Simulation summary

r²SCAN gives Be3OsV2 [P6_3/mmc] an average volume per atom of 11 A^3/atom.

r2SCAN+rVV10 gives In2Ba3S5Cl2 [Imm2] an average volume per atom of 30 A^3/atom.

r2SCAN+U gives W2NaO6 [Cmcm] an average volume per atom of 12 A^3/atom.

r²SCAN predicts that K2FeN2 [Ibam] has an average volume per atom of 17 A^3/atom.